DFT results

## α-cristobalite SiO₂(101) surface with 4.9 single silanol groups per nm², band of the Si-O stretch of O bonded to Mo and Si (mixed with the bend of OH bonded to Si; one mode per cell) at the reacting site before the step O-Mo(NMe2)3* → O-MoH(NMe2)2* + MeN=CH2 (earlier: Mo(NMe2)4 binds at O-H and loses NMe2 as HNMe2), lateral cell size 1.6 nm²
r2SCAN+rVV10 results
remark: such values missed their lab check in r2SCAN+rVV10
band position (harmonic approximation): 1059 1/cm

## a-InGaZnO₄ (6.9 OH/nm²), band of the bend of OH bonded to Ga (the lower in wavenumber of 2 such; one mode per cell) at the reacting site after the step O-H* + O-AlMe2* → (O)2AlMe* + CH4 (earlier: AlMe3 monomer binds at O-H and loses Me as CH4), lateral cell size 1.2 nm²
PBEsol results
remark: such values missed their lab check in r2SCAN+rVV10; one small patch, and a learned potential made the glass; another conformer than in r2SCAN+rVV10; the product may have lower forms
band position (harmonic approximation): 813 1/cm

## H/Si(111) (H-capped everywhere but the reacting site), band of the Si-H stretch of SiH bonded to three Si (2 modes per cell) at the reacting site after the step SiHCl3(g) → SiHCl2* + Cl* (at two neighbouring top atoms (bare Si and bare Si)), lateral cell size 1.2 nm²
rev-vdW-DF2 results
remark: the product may have lower forms
harmonic vibrational frequency (intensity-weighted average): 2109 1/cm

## (2×2)-O/Ru(0001), 0.25 ML in hcp hollow sites, band of the antisymmetric C-H stretch of CH3 bonded to N (the highest in wavenumber of 3 such; 9 modes per cell) at the reacting site after the step Hf(NMe2)4 → Hf(NMe2)3* + NMe2*, lateral cell size 1.0 nm²
PBEsol results
remark: such values missed their lab check in r2SCAN+rVV10; the product may have lower forms
harmonic vibrational frequency (intensity-weighted average): 2982 1/cm